{"compound": "Ca8Sr3Ba3", "space_group": "P-1, no. 2", "method": "SCAN+rVV10", "density of states within about 0.4 eV of the Fermi level [states/eV per atom]": 1.282}
{"compound": "NiCo2FeB4", "space_group": "Pm, no. 6", "system": "Al(B) defect (site 3 of 4), 1-in-16 replacement", "method": "HSE", "density of states within about 0.4 eV of the Fermi level [states/eV per atom]": 0.089}
{"compound": "Zr6NO", "space_group": "P-31c", "system": "B substituting for O, 1 in 4", "method": "DFT-LDA", "density of states within about 0.4 eV of the Fermi level [states/eV per atom]": 0.806}
{"compound": "Sc5Sn3", "space_group": "P63/mcm", "system": "Ge substituting for Sn, 1 in 12", "method": "HSE", "density of states within about 0.4 eV of the Fermi level [states/eV per atom]": 0.479}